First-principles data

RuCl4(ads) → RuCl3(ads) + Cl(ads) on RuAl(100) (Al termination, H precoverage 16.7 nm⁻²), 1.07 nm² cell by harmonic transition-state theory on rev-vdW-DF2 (remark: this method missed its lab check on clean surfaces' barriers; the layer rearranges into a higher form than its reference, and a lower one may exist; any barrier to entering the layer is left out; may be too fast, as any rise to the separated fragments isn't counted) → log10 of the unblocked reaction probability per gas-surface encounter at 300 °C (no blocking by the layer) 0.0
O2(ads) → 2 O(ads) on Cp-covered Ir(111) (1.9 Cp nm⁻²), slab area 1.61 × 10⁻¹⁴ cm² per cell by harmonic transition-state theory on r²SCAN+rVV10//rev-vdW-DF2 (remark: the same calculation in rev-vdW-DF2 missed its lab check on clean surfaces' barriers; the layer has a lower arrangement that the search missed; any barrier to entering the layer is left out) → log10 of the unblocked reaction probability per gas-surface encounter at 300 °C (no blocking by the layer) 0.0
reaction Rh(MeCp)(chd)* → Rh(chd)* + (MeCp)* on Rh(111) precovered with 10.2 H per nm², 1.57 nm² cell, chd: 1,3-cyclohexadiene by harmonic transition-state theory on optB88-vdW//rev-vdW-DF2 (remark: the same calculation in rev-vdW-DF2 missed its lab check on clean surfaces' barriers; the path may rise further; any barrier to entering the layer is left out; only an estimate, as no saddle converged; may be too fast, as any rise to the separated fragments isn't counted) → log10 of the unblocked reaction probability per gas-surface encounter at 300 °C (no blocking by the layer) 0.0
bond scission in CH3OH* to give CH3* and OH* on Mo(110) with a pre-existing CO adlayer of density 7.1 nm⁻², slab area 1.12 × 10⁻¹⁴ cm² per cell by harmonic transition-state theory on rev-vdW-DF2 (remark: this method missed its lab check on clean surfaces' barriers; a lower path, on which other bonds change too, may exist; any barrier to entering the layer is left out) → log10 of the unblocked reaction probability per gas-surface encounter at 300 °C (no blocking by the layer) -3.5